{"compound": "CNaP", "space_group": "Cc", "method": "DFT-r2SCAN", "highest zone-centre vibration of the computed cell [cm⁻¹]": 1244}
{"compound": "MnCr2Se4", "space_group": "P-1", "system": "-3% biaxial strain in the (001) plane, other dimensions held", "method": "DFT-r2SCAN", "remark": "doubtful", "highest zone-centre vibration of the computed cell [cm⁻¹]": 304.3, "largest spin moment on one atom [μB]": 4.317, "energy relative to the unstrained cell [meV/atom]": 19.39, "mean in-plane stress, positive in tension [GPa]": -5.427}
{"compound": "ordered Cd0.25Zn0.75Te0.5Se0.5", "space_group": "Amm2", "method": "DFT-HSE06", "highest zone-centre vibration of the computed cell [cm⁻¹]": 188.6}
{"compound": "ordered SrPdSb0.75As0.25", "space_group": "Imm2", "method": "DFT-r2SCAN", "highest zone-centre vibration of the computed cell [cm⁻¹]": 213.8, "energy of mixing from SrPdSb and SrPdAs in the P63/mmc structure [meV/atom]": 8.488}